When the dissociation of adsorbed CHCHCHCHCO into adsorbed CCHCHCHCO and H on Co(0001) is calculated with rev-vdW-DF2, the C-H separation at the saddle point for the dissociating bond is 1.65 Å, the modulus of the imaginary harmonic frequency of the transition structure on a rigid slab is 762 cm⁻¹, the transition-state net Bader charge of the adsorbate is -1.25 e and the zero-point energy contribution to the forward activation barrier is -0.12 eV.
When Zn-doped wurtzite AlN with 12.5% cation substitution and compensating N vacancies on 4.17% of N sites (unstressed single-domain crystal, disorder represented by a single Al42Zn6N46 quasirandom cell) is calculated with r2SCAN (remark: not checked against measurements), the C11 is 345 GPa, the C12 is 125 GPa, the C13 is 99 GPa, the C33 is 333 GPa and the C44 is 102 GPa.
We ran PBE0-D3(BJ) on gaseous PH3 and found that its electric dipole moment is 0.63 D, its E(HOMO) is -7.89 eV, its calculated HOMO-LUMO gap is 7.65 eV, its zero-point energy, E_ZPE is 62.8 kJ/mol and its Sm° (T = 298 K) is 210 J/(mol K).
We ran HSE06 on r2SCAN+rVV10 geometries on tetragonal P42/nmc HfO2 with Si substituting 6.25% of the cations (0% biaxial strain relative to the polar phase's (001) plane, lowest-energy orientation for this phase, one Hf30Si2O64 SQS cell) (remark: not checked against measurements; the tetragonal cell is distorted, and is tetragonal only on average) and found that its highest occupied state relative to that of the polar Pca2_1 film (anion alignment) is -0.09 eV and its conduction band edge relative to that of the polar Pca21 film, with levels aligned at the anions is 0.06 eV.
We ran HSE06 on r2SCAN geometries on cubic elemental silicon (Si) (Fd-3m) (pulled along [111] under a steady isostatic pressure of 4 GPa, otherwise free to deform, stress and strain zeroed after pressurization) (remark: not checked against measurements) and found that its estimated ideal tensile strength σ_ideal at the r2SCAN peak-stress strain is 26.7 GPa.
We ran transition-state theory on rev-vdW-DF2//r2SCAN+rVV10 on benzaldehyde adsorbed on bare (0001) face of ruthenium (supercell area of 1.01 nm²) (remark: this method missed its lab check on desorption) and found that its Arrhenius parameter Ea of molecular desorption at 250 °C is 3.35 eV, its log10 k_des (k_des in s⁻¹) for desorption of the intact molecule at 150 °C is -20.2, its log10 k_des (k_des in s⁻¹) for desorption of the intact molecule at 250 °C is -12.6, its log10 k_des (k_des in s⁻¹) for desorption of the intact molecule at 350 °C is -7.4 and its log10 k_des (k_des in s⁻¹) for desorption of the intact molecule at 450 °C is -3.7.
We ran r2SCAN on an O atom (bonded to 4 In; 3.01 Å from the defect) at interstitial H (charge +1; as a hydroxyl; nearest metals Zn at 2.5 Å, In at 2.6 Å, In at 2.6 Å, In at 2.7 Å and Ga at 2.9 Å) in a-InGaZnO4 (low density, 5.53 g/cc) (remark: not checked against measurements; a learned potential made the glass; without the cell's charged background, about 0.2 eV higher per unit of positive charge; with the core hole its sign may differ) and found that its initial-state contribution to the O 1s binding energy shift from the average over O atoms in the defect-free film is 0.17 eV and its initial-state O 1s core-level shift (CLS) from the same atom's binding energy in the pristine structure is 0.32 eV.
We ran r2SCAN ΔSCF on HSE06 geometries on a Si atom (bonded to 1 O at 1.64 Å and 3 Si at 2.40 to 2.58 Å; 1.3 Å from the defect's centre; 0.6 Å into the Si from the interface) at an O vacancy (charge 0; 0.3 Å into the Si from the interface) in a stack of SiO2 on Si(001) (remark: atoms' shifts narrowly missed their lab check; one small model of the interface; the frozen core made Si's shifts 12% too large in test molecules) and found that its Si 2p core-level shift relative to the mean binding energy inside defect-free Si is 1.16 eV.
We ran r2SCAN on a nearest-neighbor Sn_Hf–Mg_Hf pair in monoclinic hafnium dioxide (P2_1/c) (charge 0, atom: O with 1 O at 1.49 Å, 1 Mg at 2.06 Å and 1 Hf at 2.20 Å, 2.1 Å from the defect) and found that its net Bader charge on O in the ground state is -0.74 e and its defect-induced change in the Bader charge on oxygen is 0.55 e.
We ran transition-state theory on optB88-vdW//r2SCAN+rVV10 on the reaction [C5H7O2]* + Hf(NMe2)4 → NMe2* + [C5H7O2]Hf(NMe2)3* (Hf(NMe2)4 = tetrakis(dimethylamido)hafnium) at a full inhibitor layer of acetylacetone (enol) (bound by Hacac + OH* → C5H7O2* + H2O; 3.0 per nm²) on hydroxylated monoclinic ZrO2 (-111) surface with a bridging OH density of 4.5 nm⁻² (10 Pa gas pressure, 1.33 nm² cell) (remark: not checked against measurements; from a constrained structure, not a true saddle; the final products' energy is unknown; with estimated vibrations) and found that its log10 of the net rate per site in s⁻¹ at 150 °C, ignoring competing reactions is -48.9, its log10 of the net rate per site in s⁻¹ at 250 °C, ignoring competing reactions is -41.2 and its log10 of the net rate per site in s⁻¹ at 350 °C, ignoring competing reactions is -35.9.
When Hf on Al's site in alpha-Al2O3 (R-3c) (neutral, 1 unpaired electron, 1e20 defects/cm³, 300 K, relaxation-time approximation) is calculated with PBEsol (partly with r2SCAN force constants) + T-matrix and Boltzmann transport (remark: the same calculation in r2SCAN missed its lab check; leaves out scattering by the defect's spin or reorientation; may not be converged in the phonon mesh; the force constants are rough; sensitive to a small gap between the defect's levels), the phonon frequency at 50% cumulative lattice thermal conductivity is 5.5 THz and the phonon MFP at 50% thermal conductivity accumulation is 26 nm.
When an Al atom inserted into amorphous Al2SiO5 (q = +3 e, averaged over the simulation cells) is calculated with r2SCAN+rVV10 on r2SCAN geometries (remark: not checked against measurements; a learned potential made the glass; a lower path may be missing), the barrier to diffuse 10 Å from its lowest-energy site is 3.00 eV.
When orthorhombic Al6Re (Cmcm) ((110) single crystal, in-plane transport perpendicular to [1-10], fully diffuse surface scattering (p = 0)) is calculated with r2SCAN + a Boltzmann size-effect model (remark: not checked against measurements; its bulk resistivity comes from a calculation that missed its lab check), the line resistivity at 295 K (5 nm CD, aspect ratio 1) is 82.5 μΩ-cm, the line resistivity at 295 K (10 nm CD, aspect ratio 1) is 62.2 μΩ-cm and the line resistivity at 295 K (20 nm CD, aspect ratio 1) is 51.7 μΩ-cm.
When the gas-phase reaction GeH3(tBu) → GeH2 + isobutane is calculated with transition-state theory on ωB97M(2)//PBE0-D3(BJ) (remark: not checked against measurements), the lg(k∞/s⁻¹) at T = 200 °C is -13.9, the lg(k∞/s⁻¹) at T = 300 °C is -9.1 and the lg(k∞/s⁻¹) at T = 400 °C is -5.6.
We ran harmonic transition-state theory on r2SCAN+rVV10//rev-vdW-DF2 on the reaction Al(CH3CH(CH2)CH3)2(iPr-amd)* → Al(CH3CH(CH2)CH3)2* + iPr-amd* on Al/Co-terminated CoAl(110) (iPr-amd: N,N'-diisopropylacetamidinate) (remark: the same calculation in rev-vdW-DF2 missed its lab check on barriers; the slab's lower magnetic state isn't used) and found that its log10(kf/s⁻¹) at 200 °C is 4.8, its log10(kf/s⁻¹) at 300 °C is 6.3, its log10(kf/s⁻¹) at 400 °C is 7.4, its lg(k_rev/s⁻¹) at 300 °C, site-normalised, unit coverages is -0.9 and its log10 of the reaction probability per incident gas molecule at 300 °C is 0.0.
When N_Ga in wurtzite gallium(III) nitride (P6_3mc) (most stable geometry for each charge state) is calculated with HSE06 (remark: not checked against measurements), the relaxation volume of the defect with charge +2, electron chemical potential at the VBM is 0.4 Å^3, the relaxation volume for q = +2, EF at the CBM is 12.6 Å^3, the gradient of formation energy against tensile biaxial strain, (001) plane, charge +2, p-type limit (EF at VBM) is -137 meV/%, the lowest slope of formation energy vs. tensile strain among defect orientations, uniaxial stress along [100], charge +2, Fermi level at the valence band maximum is -101 meV/% and the strain coefficient of the formation energy (tension positive) for uniaxial loading along [100] with free lateral relaxation, most positive over orientations, charge +2, Fermi level at EV is 64 meV/%.
When wurtzite AlN with Ca on 8.33% of the cation sites and O on 8.33% of the anion sites (unstressed single-domain crystal, disorder represented by a single Al44Ca4N44O4 quasirandom cell) is calculated with LDA (remark: the same calculation in r2SCAN+rVV10 missed its lab check), the piezoelectric strain constant d33 is 8.6 pm/V, the piezoelectric strain constant d31 is -3.5 pm/V, the piezoelectric strain constant d15 is -3.7 pm/V and the thin-film piezoelectric coefficient d33,f along c, substrate-clamped is 5.97 pm/V.
We ran r2SCAN ΔSCF on an In atom (with a share of the trapped electrons; neighbours O at 2.15, 2.21, 2.24 and 2.35 Å; nearest metal Ga at 2.71 Å; 4.44 Å from the defect) at an O vacancy holding one H (charge -1; as H on metal; the missing O was bonded to 2 In and 2 Ga; nearest metals Ga at 1.8 Å, Ga at 2.2 Å, In at 2.3 Å, In at 2.3 Å and Ga at 3.4 Å) in amorphous mixed oxide of indium, gallium and zinc in the atomic proportions 4:1:1 (remark: not checked against measurements; a learned potential made the glass; the structure isn't a minimum in HSE06; it may ionize in a larger cell; metals trap two of the electrons, and in HSE06 such forms are almost never as stable as charge +1; without the cell's charged background, about 0.2 eV higher per unit of positive charge) and found that its EB(In 3d) − ⟨EB(In 3d, defect-free film)⟩ is -0.27 eV.
We ran r2SCAN+rVV10 on the polar Pca2₁ phase of ZrO2 with 6.25 cat.% Si ((001)-oriented film, ε = -2% (biaxial), one Zr30Si2O64 special quasirandom structure, monodomain, x1 along the long cell axis, x3 along P referenced to fluorite) (remark: functionals disagree widely) and found that its e33^clamped-ion is 0.60 C/m2 and its internal-strain part of the piezoelectric stress constant e33 is -1.76 C/m2.
We ran HSE06 on r2SCAN geometries on a Ga atom (bonded to 4 O at 1.86 to 1.90 Å) (the lower in coupling of 2 such) in amorphous-phase Ga2O3 (quenched structure 3, no defects) (remark: such values missed their lab check; a learned potential made the glass; the sign means little, as η is near 1) and found that its ⁷¹Ga NMR quadrupolar coupling parameter C_Q is -17.5 MHz.
When adsorbed CH3C on the (211) surface of rhodium (A = 1.07 nm²) is calculated with r2SCAN+rVV10//rev-vdW-DF2 (remark: a forced packing, past saturation; the slab's lower magnetic state isn't used), the mean reaction energy per adsorbate for forming the adlayer from CH4(g) and H2(g), at 12.2 nm⁻² is 2.20 eV.
We ran r2SCAN on the 10 non-hydroxyl O atoms (those within 4 Å of the defect) at interstitial H (charge -1; as a hydroxyl; nearest metals Zn at 2.3 Å, Ga at 2.3 Å, Ga at 2.5 Å, Ga at 3.2 Å and Zn at 3.3 Å) in a-GaZnO (Ga:Zn = 1:1) (remark: not checked against measurements; a learned potential made the glass; it may ionize in a larger cell; metals trap two of the electrons, and in HSE06 such forms are almost never as stable as charge +1; includes a lasting rearrangement of the glass; without the cell's charged background, about 0.2 eV higher per unit of positive charge) and found that its mean initial-state chemical shift in O 1s binding energy with respect to the same sites in the defect-free host is -0.10 eV.
We ran rev-vdW-DF2 on RhF4* ⟶ RhF3* + F* at the Si-terminated (011) facet of RhSi (MnP structure type, lattice constants b < a < c) (remark: this method puts whole depositions too far uphill) and found that its reaction energy with each species adsorbed separately is -1.14 eV.
When gaseous Al(CH2CHCH2)Cl2 (10 Pa in 100 Pa N2) is calculated with unimolecular rate theory on PBE0-D3(BJ) (remark: the same calculation in ωB97M-V missed its lab check on main-group rates), the upper bound on the total one-step unimolecular decomposition rate constant, as log10(k/s⁻¹), at 100 °C is -13.7, the upper bound on the total one-step unimolecular decomposition rate constant, as log10(k/s⁻¹), at 200 °C is -8.1, the upper bound on the total one-step unimolecular decomposition rate constant, as log10(k/s⁻¹), at 300 °C is -4.4, the upper bound on the total one-step unimolecular decomposition rate constant, as log10(k/s⁻¹), at 400 °C is -1.6 and the conservative (lower-bound) decomposition temperature, total one-step unimolecular rate of 0.01 s⁻¹ is 385 °C.